compound; symmetry; system; functional; remark; result
Rh; Fm-3m; atomic carbon adsorbed on the (111) surface, unreconstructed, with the B step (close-packed, with a triangular microfacet), on the vicinal (332) surface with terraces 12.3 Å wide, one C per 8.0 Å of step; RPBE on rescaled PBEsol geometries; "the same calculation in r2SCAN+rVV10 missed its lab check; a single point with large forces left, so relaxing it would change the energy"; "terrace-to-step segregation energy (lowest-energy site on each, positive for enrichment at steps) 0.26 eV; change in step energy per unit length on moving C from the terrace to the step -32 meV/Å; log10 enrichment factor of the preferred step site over the preferred terrace site from dilute-limit Boltzmann statistics at 25 °C 4.4; log10 enrichment factor of the preferred step site over the preferred terrace site from dilute-limit Boltzmann statistics at 200 °C 2.7; log10 enrichment factor of the preferred step site over the preferred terrace site from dilute-limit Boltzmann statistics at 400 °C 1.9"
Co; Fm-3m; solute Si on the (111) surface, unreconstructed, with the B step (close-packed, with a triangular microfacet), on the vicinal (332) surface with terraces 11.3 Å wide, one Si per 7.3 Å of step; RPBE on rescaled PBEsol geometries; the same calculation in r2SCAN+rVV10 missed its lab check; "terrace-to-step segregation energy (lowest-energy site on each, positive for enrichment at steps) 0.11 eV; change in step energy per unit length on moving Si from the terrace to the step -15 meV/Å; log10 enrichment factor of the preferred step site over the preferred terrace site from dilute-limit Boltzmann statistics at 25 °C 1.9; log10 enrichment factor of the preferred step site over the preferred terrace site from dilute-limit Boltzmann statistics at 200 °C 1.2; log10 enrichment factor of the preferred step site over the preferred terrace site from dilute-limit Boltzmann statistics at 400 °C 0.9"
AlRu; Pm-3m; atomic nitrogen adsorbed on the (110) surface, unreconstructed, with the step along [1-11], on the vicinal (5 4 -1) surface with terraces 10.9 Å wide, one N per 10.3 Å of step; RPBE on rescaled PBEsol geometries; the same calculation in r2SCAN+rVV10 missed its lab check; "terrace-to-step segregation energy (lowest-energy site on each, positive for enrichment at steps) 0.13 eV; change in step energy per unit length on moving N from the terrace to the step -13 meV/Å; log10 enrichment factor of the preferred step site over the preferred terrace site from dilute-limit Boltzmann statistics at 25 °C 2.2; log10 enrichment factor of the preferred step site over the preferred terrace site from dilute-limit Boltzmann statistics at 200 °C 1.4; log10 enrichment factor of the preferred step site over the preferred terrace site from dilute-limit Boltzmann statistics at 400 °C 1.0"
Cu; Fm-3m; solute Zn on the (100) surface, unreconstructed, with the step along [011], on the vicinal (9 -1 1) surface with terraces 11.4 Å wide, one Zn per 7.6 Å of step; DFT-PBEsol; "the same calculation in r2SCAN+rVV10 missed its lab check; the binding is too near zero to tell its sign"; "terrace-to-step segregation energy (lowest-energy site on each, positive for enrichment at steps) 0.02 eV; change in step energy per unit length on moving Zn from the terrace to the step -3 meV/Å; log10 enrichment factor of the preferred step site over the preferred terrace site from dilute-limit Boltzmann statistics at 25 °C 0.4; log10 enrichment factor of the preferred step site over the preferred terrace site from dilute-limit Boltzmann statistics at 200 °C 0.2; log10 enrichment factor of the preferred step site over the preferred terrace site from dilute-limit Boltzmann statistics at 400 °C 0.2"
AlNi; Pm-3m; atomic oxygen adsorbed on the (110) surface, unreconstructed, with the step along [1-11], on the vicinal (5 4 -1) surface with terraces 10.5 Å wide, one O per 9.9 Å of step; RPBE on rescaled PBEsol geometries; the same calculation in r2SCAN+rVV10 missed its lab check; "terrace-to-step segregation energy (lowest-energy site on each, positive for enrichment at steps) 0.27 eV; change in step energy per unit length on moving O from the terrace to the step -27 meV/Å; log10 enrichment factor of the preferred step site over the preferred terrace site from dilute-limit Boltzmann statistics at 25 °C 4.6; log10 enrichment factor of the preferred step site over the preferred terrace site from dilute-limit Boltzmann statistics at 200 °C 2.9; log10 enrichment factor of the preferred step site over the preferred terrace site from dilute-limit Boltzmann statistics at 400 °C 2.0"
Ru; P63/mmc; atomic silicon adsorbed on the (0001) surface, unreconstructed, with the B step (close-packed, with a triangular microfacet), on the vicinal (01-19) surface with terraces 10.5 Å wide on average, between A and B steps in turn, one Si per 8.1 Å of step; r²SCAN+rVV10 on rescaled PBEsol geometries; this method missed its lab check; "terrace-to-step segregation energy (lowest-energy site on each, positive for enrichment at steps) 0.74 eV; change in step energy per unit length on moving Si from the terrace to the step -92 meV/Å; log10 enrichment factor of the preferred step site over the preferred terrace site from dilute-limit Boltzmann statistics at 25 °C 12.6; log10 enrichment factor of the preferred step site over the preferred terrace site from dilute-limit Boltzmann statistics at 200 °C 7.9; log10 enrichment factor of the preferred step site over the preferred terrace site from dilute-limit Boltzmann statistics at 400 °C 5.6"